Formula, Symmetry, System, Theory, Remark, Result
Rb2CaCl2I2, "I4/mmm, No. 139", "(100) facet, 10.6 Å thin film", HSEsol, -, electron affinity 1.5 eV
Ti6InSb2, "P-62m, No. 189", "(10-10) facet, 12.5 Å thin film", DFT-PBEsol, -, density of states within about 0.2 eV of the Fermi level 1.272 states/eV per atom
Bi3GaS3Te2Se, "Pm, No. 6", -, LAK, doubtful: it includes the strain energy of another functional's geometry, energy of formation -0.3 eV/atom
VW2CN2, "P3m1, No. 156", "O_i^{0}, 24-atom host supercell", rMGGAC, -, density of states within about 0.4 eV of the Fermi level 0.339 states/eV per atom
CaTaIr, "P4/nmm, No. 129", "(101) facet, 3.7 Å thin film", vdW-DF-C09, -, work function 3.1 eV
NiAlS2, "I-42d, No. 122", "Pt_Ni, Pt doping level: 10%", DFT-HSE06, doubtful: it relaxed to a cell whose proportions differ from the given one's by over 8%, density of states within about 0.4 eV of the Fermi level 0.011 states/eV per atom; net spin moment of the cell 10 μB; largest spin moment on one atom 0.963 μB
ScAlGe, Cmcm, "(100) surface, 9.8 Å film", DFT-PBEsol, -, density of states within about 0.2 eV of the Fermi level 0.499 states/eV per atom
Mo3VSe7Te, "P3m1, No. 156", -, DFT (LDA), -, density of states within about 0.4 eV of the Fermi level 0.302 states/eV per atom; largest spin moment on one atom 0.000 μB; spin polarisation near the Fermi level -4.87 %